HSE03 gives Sc5GeTe4 (space group I4/m) a calculated E_g of 0.00 eV. LDA gives a neutral native F interstitial (F(i)) in MgV2O2F6 (space group C2) (periodic cell with 33 atoms) a net spin magnetic moment per cell of 5 Bohr magnetons and a largest on-site spin moment of 0.924 Bohr magnetons. r²SCAN gives the (010) surface of AgInZrTe3 (space group P21/m) (6.1 Å film) a calculated E_g of 0.00 eV. r²SCAN predicts that a neutral vacant Te site (Va(Te)) (site 3 of 3) in Sc5SbTe5 (space group P-1) (33-atom supercell, referenced to the pure elements) has an energy of formation of 3.96 eV. HSE predicts that the (001) surface of PdNi4Cu4 (space group I4/mmm) (3.5 Å film) (remark: doubtful) has an electronic density of states near the Fermi level (within about 0.2 eV) of 0.200 states/eV per atom and a spin polarization near E_F of 1.76 %. MACE-MPA-0 (machine-learned potential) predicts that Sc5SbSe5 (space group C2/m) has a lowest optical-branch frequency at the BZ center (negative for an imaginary mode) of 61.04 cm-1. GGA-PBEsol gives the (010) surface of Ag2HgSiSe3Te (space group Cm) (16.7 Å film) a conduction band minimum below the vacuum level of 4.87 eV. vdW-DF-C09 gives AgIn3As2S2 (space group P-4m2) a calculated ε(lowest unoccupied) − ε(highest occupied) of 0.000 eV.